According to GGA-PBEsol, ZnMnTe2 [Cm, No. 8] has a ⟨dNN⟩ (Zn site, 4-fold coordination) of 2.635 Å. At the r²SCAN level, Zn7SeSTe5 [Cm, No. 8] shows a ⟨dNN⟩ (Zn site, 4-fold coordination) of 2.578 Å.